We ran r2SCAN+U on NiO(OH) in Cm and found that its largest atomic moment is 1.01 μB, its magnetisation is 0.35 T and its lead of parallel spins over the best other order is 9.5 meV per magnetic atom.
We ran r²SCAN on Sr4Mn3O8Cl2 in I4/mmm, No. 139 and found that its largest atomic moment is 3.07 μB, its magnetisation is 0.00 T and its lead of parallel spins over the best other order is -14 meV per magnetic atom.
We ran r2SCAN+U on K3FeF6 in I4/m, No. 87 (remark: the magnetic order is undecided) and found that its largest atomic moment is 4.09 μB, its magnetisation is 0.35 T and its lead of parallel spins over the best other order is 0.0 meV per magnetic atom.
We ran r²SCAN on SrCuIO6 in P2/m, No. 10 and found that its largest atomic moment is 0.96 μB, its magnetisation is 0.00 T and its lead of parallel spins over the best other order is -52 meV per magnetic atom.